First-principles data

FeB-type YNi (Pnma, orthorhombic) / r²SCAN (remark: doubtful: the k-mesh, or the interpolation on it, may be too coarse) / density of states within about 0.2 eV of the Fermi level 0.694 states/eV per atom
CuNbO3 (copper niobium oxide) (R-3c, rhombohedral) / r²SCAN / energy of formation -2.15 eV/atom
In4GaPAs4 (R3m, rhombohedral) / SevenNet-l3i5 (machine-learned potential) (remark: without LO-TO splitting) / top optical phonon 331 cm-1
AlInGa4P4As2 (Cm), (010) surface, 5.9 Å film / PET-MAD-S 1.6 (machine-learned potential) / surface energy 0.88 J/m2